Simulation summary

[r2SCAN] Ir1 Mo2 V5 in #139: ħω_p (intraband, unscreened) = 5.33 eV, lowest-energy plasmon = 11.20 eV, localised surface plasmon Q factor (−ε_1/ε_2) for 633 nm light = 0.07, percentage of solar radiation absorbed by an opaque slab = 35 %, visible light transmission (VLT) through a 10 nm film = 16 %, hyperbolic bandwidth = 0.00 eV
[r2SCAN] Mg2Ni2Ga3 in C2/m: ħω_p (intraband, unscreened) = 5.39 eV, minimum unscreened plasma energy over polarizations = 4.18 eV, lowest-energy plasmon = 14.78 eV, localised surface plasmon Q factor (−ε_1/ε_2) for 633 nm light = 0.06, percentage of solar radiation absorbed by an opaque slab = 39 %, visible light transmission (VLT) through a 10 nm film = 24 %
[r2SCAN] Ba2 Pd4 Pt1 Sb3 in #115: ħω_p (intraband, unscreened) = 3.96 eV, minimum unscreened plasma energy over polarizations = 2.64 eV, lowest-energy plasmon = 11.92 eV, localised surface plasmon Q factor (−ε_1/ε_2) for 633 nm light = 0.11, percentage of solar radiation absorbed by an opaque slab = 46 %, visible light transmission (VLT) through a 10 nm film = 40 %
[r2SCAN] Ti5VC4 in C2/m: ħω_p (intraband, unscreened) = 2.59 eV, minimum unscreened plasma energy over polarizations = 2.20 eV, lowest-energy plasmon = 12.65 eV, localised surface plasmon Q factor (−ε_1/ε_2) for 633 nm light = 0.09, percentage of solar radiation absorbed by an opaque slab = 46 %, visible light transmission (VLT) through a 10 nm film = 30 %
[r2SCAN] Ni1 Sn8 Sr2 in #123: ħω_p (intraband, unscreened) = 4.11 eV, minimum unscreened plasma energy over polarizations = 4.03 eV, lowest-energy plasmon = 13.15 eV, localised surface plasmon Q factor (−ε_1/ε_2) for 633 nm light = 0.98, percentage of solar radiation absorbed by an opaque slab = 23 %, visible light transmission (VLT) through a 10 nm film = 19 %
[r2SCAN] Nb1 Sc1 W4 in #216: ħω_p (intraband, unscreened) = 4.51 eV, lowest-energy plasmon = 20.74 eV, percentage of solar radiation absorbed by an opaque slab = 41 %, visible light transmission (VLT) through a 10 nm film = 12 %, average interband ε₂ between 800 and 2500 nm = 28
[r2SCAN] YPd6Si4 in P-6m2: ħω_p (intraband, unscreened) = 3.27 eV, minimum unscreened plasma energy over polarizations = 3.07 eV, lowest-energy plasmon = 17.90 eV, percentage of solar radiation absorbed by an opaque slab = 45 %, visible light transmission (VLT) through a 10 nm film = 30 %, hyperbolic bandwidth = 0.00 eV
[r2SCAN] Ag1 Au2 Sc1 Zn2 in #164: ħω_p (intraband, unscreened) = 5.86 eV, minimum unscreened plasma energy over polarizations = 5.36 eV, lowest-energy plasmon = 10.92 eV, localised surface plasmon Q factor (−ε_1/ε_2) for 633 nm light = 0.79, percentage of solar radiation absorbed by an opaque slab = 31 %, visible light transmission (VLT) through a 10 nm film = 33 %
[r2SCAN] Co1 Ga2 Mn1 in #123: ħω_p (intraband, unscreened) = 4.76 eV, minimum unscreened plasma energy over polarizations = 4.32 eV, lowest-energy plasmon = 17.92 eV, percentage of solar radiation absorbed by an opaque slab = 48 %, visible light transmission (VLT) through a 10 nm film = 28 %, hyperbolic bandwidth = 0.00 eV
[r2SCAN] EuCrO4 in I41/amd: ħω_p (intraband, unscreened) = 0.95 eV, minimum unscreened plasma energy over polarizations = 0.89 eV, lowest-energy plasmon = 7.96 eV, percentage of solar radiation absorbed by an opaque slab = 83 %, visible light transmission (VLT) through a 10 nm film = 86 %, hyperbolic bandwidth = 0.00 eV
[r2SCAN+rVV10] As3 Sb1 Se2 Y6 in #12: ħω_p (intraband, unscreened) = 4.09 eV, minimum unscreened plasma energy over polarizations = 3.93 eV, lowest-energy plasmon = 16.38 eV, percentage of solar radiation absorbed by an opaque slab = 62 %, visible light transmission (VLT) through a 10 nm film = 57 %, hyperbolic bandwidth = 0.00 eV
[r2SCAN] Ca2CuAu in Amm2: ħω_p (intraband, unscreened) = 4.70 eV, minimum unscreened plasma energy over polarizations = 3.98 eV, lowest-energy plasmon = 8.56 eV, localised surface plasmon Q factor (−ε_1/ε_2) for 633 nm light = 0.41, percentage of solar radiation absorbed by an opaque slab = 36 %, visible light transmission (VLT) through a 10 nm film = 37 %
[r2SCAN] La4MgAg3 in Pmmm: ħω_p (intraband, unscreened) = 3.62 eV, minimum unscreened plasma energy over polarizations = 3.28 eV, lowest-energy plasmon = 10.76 eV, localised surface plasmon Q factor (−ε_1/ε_2) for 633 nm light = 0.32, percentage of solar radiation absorbed by an opaque slab = 40 %, visible light transmission (VLT) through a 10 nm film = 32 %
[r2SCAN] In1 Mg2 Pd2 in #166: ħω_p (intraband, unscreened) = 6.98 eV, minimum unscreened plasma energy over polarizations = 5.52 eV, lowest-energy plasmon = 11.89 eV, localised surface plasmon Q factor (−ε_1/ε_2) for 633 nm light = 1.4, percentage of solar radiation absorbed by an opaque slab = 32 %, visible light transmission (VLT) through a 10 nm film = 53 %
[r2SCAN] La2 Ru1 Zn1 in #11: ħω_p (intraband, unscreened) = 3.02 eV, minimum unscreened plasma energy over polarizations = 2.68 eV, lowest-energy plasmon = 12.07 eV, localised surface plasmon Q factor (−ε_1/ε_2) for 633 nm light = 0.09, percentage of solar radiation absorbed by an opaque slab = 39 %, visible light transmission (VLT) through a 10 nm film = 19 %
[r2SCAN] Ag1 La2 in #139: ħω_p (intraband, unscreened) = 3.87 eV, minimum unscreened plasma energy over polarizations = 3.19 eV, lowest-energy plasmon = 10.72 eV, localised surface plasmon Q factor (−ε_1/ε_2) for 633 nm light = 0.46, percentage of solar radiation absorbed by an opaque slab = 39 %, visible light transmission (VLT) through a 10 nm film = 28 %